First-principles data

[r2SCAN+rVV10] glassy As2Se3, reaction Se-Se + H2O → Se-OH + H-Se of one molecule with one Se-Se bond, at one 2.37 Å bond picked as typical, with the attacked Se bonded to 1 Se and 1 As, and the leaving Se to 1 Se and 1 As at an angle of 101° to the bond, in the product (remark: a learned potential made the glass): distance from the attacked Se to the leaving Se = 3.20 Å, distance from the attacked Se to the molecule's O = 1.83 Å, distance from the molecule's O to the transferred H = 4.67 Å, distance from the leaving Se to the transferred H = 1.49 Å
[r2SCAN+rVV10] glassy GeSe2, reaction Se-Se + HBr → Se-Br + H-Se of one molecule with one Se-Se bond, at one 2.36 Å bond picked as typical, with the attacked Se bonded to 1 Ge and 1 Se, and the leaving Se to 1 Se and 1 Ge at an angle of 101° to the bond, in the product (remark: a learned potential made the glass): distance from the attacked Se to the leaving Se = 3.50 Å, distance from the attacked Se to the molecule's Br = 2.36 Å, distance from the molecule's Br to the transferred H = 4.96 Å, distance from the leaving Se to the transferred H = 1.49 Å